Calculated properties

- V$_3$NbO$_8$ (space group Cm, no. 8): Boltzmann equation in r²SCAN+U share of the lattice thermal conductivity that is tunnelling between modes in r2SCAN+U at 300 K 6.27 %, mean width of the phonons, as a share of their frequency, in r2SCAN+U at 300 K 2.1 %
- copper(II) titanate (CuTiO$_3$) (space group P$\bar{1}$, no. 2): Boltzmann equation in r²SCAN+U share of the lattice thermal conductivity that is tunnelling between modes in r2SCAN+U at 300 K 6.55 %, mean width of the phonons, as a share of their frequency, in r2SCAN+U at 300 K 2.5 %
- iron(II) orthosilicate olivine: Boltzmann equation in r²SCAN+U share of the lattice thermal conductivity that is tunnelling between modes in r2SCAN+U at 300 K 14.05 %, mean width of the phonons, as a share of their frequency, in r2SCAN+U at 300 K 3.2 %